Calculated properties

Formula; Case; Method; Remark; Result
HfO2:Mg (Pca2₁, 9.38% cation-site substitution, 4.69% of O sites vacant for charge balance); zero stress, single Hf29Mg3O61 SQS, single domain, axis 1 ∥ long axis, axis 3 ∥ P (fluorite reference); r2SCAN+rVV10; "not checked against measurements; uncertain, as one strain is very soft; functionals disagree widely"; piezoelectric constant d33 -2.0 pm/V
gas-phase dissociative electron attachment e⁻ + MoMeF2 → MoF2⁻ + CH3; -; ωB97M-V//ωB97X-D3(BJ); "not checked against measurements; a ground state's spin is unsure"; thermochemical threshold energy at 0 K 1.36 eV